Q: What does DFT (r2SCAN) give for a Zn atom (bonded to 4 O; 2.76 Å from the defect) at an O vacancy holding one H (charge -1; as H on metal; the missing O was bonded to 1 Ga and 3 Zn; nearest metals Ga at 1.7 Å, Zn at 1.8 Å, Zn at 2.3 Å, Zn at 2.6 Å and Zn at 3.1 Å) in a-Ga-Zn-O (cation ratio Ga:Zn = 1:5) (remark: such values missed their lab check; a learned potential made the glass; it may ionize in a larger cell; metals trap two of the electrons, and in HSE06 such forms are almost never as stable as charge +1)?
A: The C_Q (e²qQ/h) of ⁶⁷Zn is 16.7 MHz and the η (EFG) is 0.44.